| crystal | space group | case | theory | remark | result |
|---|---|---|---|---|---|
| Ru atom dissolved interstitially in amorphous Y2Si2O7 | - | in charge state +3, EF = (E_VBM + E_CBM)/2, averaged over the most favourable site per cell | HSE06 on r2SCAN geometries | not checked against measurements; a learned potential made the glass | solution energy relative to a free Ru atom -2.12 eV |
| bare Mo(110) | - | surface Mo atom (bonded to 10 Mo, and to F of the adsorbate; level with the adsorbate-free surface's top heavy atom; one of 4 alike) beside reacted F2 (split into 2 × F (on Mo)), coverage 0.89 per nm² | r2SCAN+rVV10 | other products may be lower | d_min(Mo–Mo) 2.64 Å; longest Mo–Mo bond length 3.15 Å; molybdenum–fluorine bond distance to the adsorbate 2.14 Å |
| adsorbate-free C54-TiSi2(001) with respect to amorphous SiO2 with 4.1 surface OH groups/nm² | - | initial uptake of MoCl5 after the inhibitor pyridine (100 Pa; a layer with a one-molecule gap in each cell wherever it stays), precursor pressure of 10 Pa | transition-state theory on rev-vdW-DF2//r2SCAN+rVV10 (no better than guessing on published processes) | this method missed its lab check on sticking probabilities; first steps on ideal surfaces, not a film's selectivity; one patch of a glass that a learned potential made; the slab has a lower form; this approach missed its lab check on selectivity; uptake on SiO2 may be too low; uptake on TiSi2(001) is rough | base-10 logarithm of the TiSi2(001)-to-SiO2 uptake rate ratio at 250 °C 2.0; base-10 logarithm of the TiSi2(001)-to-SiO2 uptake rate ratio at 400 °C 2.5; base-10 logarithm of the TiSi2(001)-to-SiO2 uptake rate ratio at 550 °C 2.8 |
| CF2 adsorbed on Si(110)-(1×1)-H with monolayer H termination of the top Si atoms | - | coverage 0.80 per nm², reacted: CHF2 (with H from the surface, on Si) | HSE06-D3//r2SCAN+rVV10 | not checked against measurements; other products may be lower | reactive adsorption energy relative to the gas-phase molecule (negative = exothermic) -2.66 eV |
| SiOCH, modeled as methylated amorphous SiO2 with 2.8 Si-CH3 and 1.4 OH per nm² | - | reaction [C4H12NSi]* + Ru(chd)(CO)3 → [C4H12NSi]Ru(chd)(CO)2* + CO (Ru(chd)(CO)3 = tricarbonyl(1,3-cyclohexadiene)ruthenium) at a full inhibitor layer of bis(dimethylamino)dimethylsilane (bound by SiMe2(NMe2)2 + H* → SiC4H12N* + C2H7N; 0.7 per nm²), surface cell area 1.45 nm², p = 10 Pa | transition-state theory on r2SCAN+rVV10 | not checked against measurements; an unconfirmed saddle; one patch of a glass that a learned potential made; the slab may have a lower form; with estimated vibrations | Arrhenius activation energy of the reaction from the adsorbed state at 250 °C 1.88 eV; log10 of the prefactor of the reaction from the adsorbed state in s⁻¹ at 250 °C 12.7; decadic logarithm of the rate coefficient in s⁻¹ for reaction out of the adsorbed state at 250 °C -5.4; log10 of the backward rate constant (s⁻¹) at 250 °C 6.4; log10 of the fraction of impinging molecules that react at 250 °C -18.5 |
| amorphous SiCN:H with a hydrogen content of 39 at.% (simulation cell Si36N22C28H54) | - | reaction Si-C + HCl → Si-Cl + H-C of one molecule with one Si-C bond, at a single typical bond 1.85 Å long, where the attacked Si has 1 Si–H, 1 Si–N and 2 Si–C bonds and the leaving C has 1 C–H and 3 C–Si bonds, the reacting one at 106°, 110° and 116° to the others | r2SCAN+rVV10 | this method missed its lab check on reaction energies; the glass is a bond-switching model | product-state energy with the free molecule plus empty glass as the zero of energy (negative = more stable) 0.88 eV |
| the intermediate in the aqueous cleavage of the Si-N bond of Si(NH2)-NH at a corner of the cage Si4(NH)6, whose other corners bear H (a cluster model of silicon nitride) by water | - | 3 further explicit waters, in pure water, associative path; at this point: adduct | ωB97M-V/SMD//B3LYP-D4 | - | Wiberg bond index of the Si–N bond to the leaving group 0.45; q_IAO(central Si) 1.69 e; IAO charge on the leaving N -0.94 e; Wiberg bond index of the newly formed Si–O bond 0.55 |
| reaction Cu(hfac)2* → Cu(CF3C(O)CC(CF3)O)(hfac)* + H* on Al-terminated θ-CuAl2(001) precovered with 15.9 Al per nm² | - | 1.83 nm² cell, hfac: hexafluoroacetylacetonate | optB88-vdW//rev-vdW-DF2 | the same calculation in rev-vdW-DF2 missed its lab check on clean surfaces' barriers; it may split as it lands; only an estimate, as no saddle converged | activation energy from the adsorbed reactant 2.46 eV |
| gas-phase dissociation PH2Me⁺ → PHMe + H⁺ | - | - | ωB97M-V//ωB97X-D3(BJ) | not checked against measurements | dissociation energy D_0 7.94 eV |
| gaseous Al(O)Me | - | name: methyloxoaluminium | binary-encounter-Bethe (BEB) theory on Hartree-Fock orbitals with an ωB97M-V threshold | not checked against measurements | total ionisation cross section σ_ion for 70 eV electrons 7.87 Å²; total ionisation cross section σ_ion for 100 eV electrons 7.63 Å²; total ionisation cross section σ_ion for 200 eV electrons 6.04 Å²; total ionisation cross section σ_ion for 500 eV electrons 3.54 Å²; total ionisation cross section σ_ion for 1000 eV electrons 2.14 Å² |
| bilayer ZrSe2 (antiparallel, midway between AbC AcB and AbC BaC) | - | atomic planes listed from the bottom, A/B/C for anions and a/b/c for cations | r2SCAN+rVV10 | not checked against measurements | stacking energy ΔE_stack relative to the AbC AcB registry 13.07 meV per unit cell; interlayer distance between facing atomic planes 3.248 Å |
| amorphous InGaZnO4 (cooled at 270 K/ps) | - | O atom (bonded to 1 In, 1 Ga and 1 Zn at 1.78 to 2.16 Å), defect-free, quenched sample 2 | HSE06 on r2SCAN geometries | such values missed their lab check; a learned potential made the glass | C_Q(¹⁷O) 4.76 MHz |
| periclase (magnesium oxide) | - | B dopant on a Mg site adjacent to a F dopant on an O site, charge +1, Cs symmetry, local vibrational mode: the 2nd highest of 3 | r2SCAN meta-GGA | its lab check passed, but had no case like this | harmonic frequency 769 cm⁻¹; harmonic vibrational frequency with the defect's ¹¹B replaced by ¹⁰B 793 cm⁻¹ |
| gas-phase reaction GaEtCl2 → GaCl2 + Et | - | - | a collision-limit estimate on CCSD(T)//PBE0-D3(BJ) | not checked against measurements | log10 k∞ (s⁻¹), upper bound, 200 °C -14.2; log10 k∞ (s⁻¹), upper bound, 300 °C -8.3; log10 k∞ (s⁻¹), upper bound, 400 °C -4.2 |
| isolated neutral Ni–Au atom pair | - | lowest state identified, atoms colliding head-on, vs. initial relative kinetic energy | scalar-relativistic r2SCAN | not checked against measurements | distance of closest approach at 1000 eV 0.657 Å; distance of closest approach at 3000 eV 0.4829 Å |
| a-InGaZnO (In:Ga:Zn = 2:1:2) | - | In atom (bonded to 5 O at 2.02 to 2.26 Å), quenched, defect-free, sample ID 4 | LAK on r2SCAN geometries | such values missed their lab check, which had only other elements; a learned potential made the glass | ¹¹⁵In quadrupolar coupling constant C_Q 217 MHz |
| Fe in place of Ti paired with a vacancy of O at the head-to-tail 90° domain wall on (101) in tetragonal PbTiO3 | - | charge +1, defect at (0.5, 0.5, 0.5) and (0.5, 0.5, 1) of the non-polar parent's cell, one defect per 89 Å² of wall | r2SCAN+rVV10 | - | smallest Fe bond length, most stable domain-wall configuration 1.90 Å; Bader charge on Fe at the lowest-energy domain-wall site 1.80 e; magnetic moment of Fe (at its best place at the wall) 4.01 μB; shortest iron bond in the energetically preferred domain 1.95 Å; Bader charge of Fe in its preferred domain 1.81 e; magnetic moment of Fe (in its preferred domain) 4.02 μB |
| aqueous equilibrium [Fe(H2O)6]³⁺ + C6H5O7³⁻ ⇌ [Fe(C6H5O7)(H2O)3] + 3 H2O | - | ligand, in any protonation state: citrate | r2SCAN-D4/SMD//B3LYP-D4 with 12 explicit outer waters | the same calculation in ωB97M-V/SMD missed its lab check; the method's mean absolute error on like measurements is 1.9 log units | decadic logarithm of the complexation constant at 25 °C 19.4 |
| the gas-phase reaction ZrCl3(NEt2) → ZrHCl3 + EtN=CHMe | - | - | ωB97M-V//PBE0-D3(BJ) | not checked against measurements; the saddle lies below the separated products | ΔH^‡(298 K), single step 165.5 kJ/mol; Gibbs free energy of activation at 298 K and 1 bar (one step) 169 kJ/mol; Gibbs free energy of activation at 500 K and 1 bar (one step) 170 kJ/mol; Gibbs free energy of activation at 700 K and 1 bar (one step) 170 kJ/mol |
| bare Ru(0001) | - | ordered monolayer of the thiol C11H24OS (R-SH → RS* + ½ H2, R = 11-hydroxyundecyl), 3.97 molecules per nm², 1 per cell | r2SCAN+rVV10 on rev-vdW-DF2 geometries | this kind of calculation missed its lab check; such changes were mostly too negative | work-function modification Δϕ due to the coating -2.94 eV |
| wurtzite beryllium oxide | P63mc, hexagonal | F dopant on an O site adjacent to a H interstitial defect, ground-state structure at each charge state q | HSE06 hybrid DFT | not checked against measurements | variation in defect formation energy with Fermi level at the top of the valence band, charge state -2, isotropic volume change of -1.5% 327 meV; variation in defect formation energy with Fermi level at the top of the valence band, charge state -2, isotropic volume change of +1.5% -326 meV; formation energy at -2% (001) biaxial strain relative to the unstrained crystal, charge state -2, Fermi level at the valence band maximum 252 meV; formation energy at +2% (001) biaxial strain relative to the unstrained crystal, charge state -2, Fermi level at the valence band maximum -583 meV; formation enthalpy change of the defect in charge state -2 with uniaxial loading along [100] to -1% strain, preferred orientation, Fermi energy at the valence-band edge 56 meV; formation enthalpy change of the defect in charge state -2 with uniaxial loading along [100] to +1% strain, preferred orientation, Fermi energy at the valence-band edge -111 meV |
| HfO2(-111) (monoclinic, fluorinated, 18.3 F/nm²) | - | one impact of a neutral 25 eV H atom, incident along the normal, aimed at a point 0.1 Å from the highest Hf atom, on a line that passes 0.54 Å from F 1.8 Å above the top and 0.10 Å from Hf at the top, slab at 0 K | r2SCAN molecular dynamics | not checked against measurements; one trajectory, not a mean | final translational energy E_f of scattered H 22.55 eV; fraction of incident energy retained by the reflected H 90.2 %; angle between the outgoing direction of the reflected H and the surface normal 50 deg; H scattering angle on reflection (0 = undeflected) 130 deg |
| decomposition of adsorbed CCCC to adsorbed CCC and adsorbed atomic carbon on Al/Rh-terminated RhAl(110) | - | - | harmonic transition-state theory on r2SCAN+rVV10//rev-vdW-DF2 | the same calculation in rev-vdW-DF2 missed its lab check on barriers | log10 k_fwd (s⁻¹) at 200 °C -13.5; log10 k_fwd (s⁻¹) at 300 °C -8.9; log10 k_fwd (s⁻¹) at 400 °C -5.7; log₁₀(k_−1/s⁻¹), reverse step, per site with θ = 1 for each reacting adsorbate, T = 300 °C 4.3 |
| tetragonal ditungsten nitride | I41/amd, tetragonal | random vacancies on the W sublattice, concentration 5% on the tungsten sublattice, 3.1 per 100 sites overall | DFT (PBEsol) | - | N(EF) 0.47 states/(eV atom) |